Simulation summary

| compound | case | method | remark | shortest Cl–Rh bond length to the surface [Å] | distance from Cl to the farthest surface Rh atom bonded to it [Å] | z − z(top heavy atom of the adsorbate-free surface) [Å] |
|---|---|---|---|---|---|---|
| clean Rh(111) | Cl atom (bonded to 3 Rh of the surface) of reacted SiMeCl3 (split into CH3Cl2Si (on Rh) and Cl (on Rh)), at a coverage of 1.01/nm² | r2SCAN+rVV10 | other products may be lower | 2.40 | 2.45 | 1.9 |